| Crystal | Symmetry | Case | Method | Calculated largest spacing between adjacent energy levels near the Fermi level [eV] | Calculated E_LUMO − E_HOMO [eV] | measured |
|---|---|---|---|---|---|---|
| zinc diarsenide | No. 14 | Hg on the Zn site (site 2 of 2), 1 of 16 replaced | PBE0 | 1.594 | 1.594 | undoped ZnAs2 (P21/c): band gap 0.92 eV |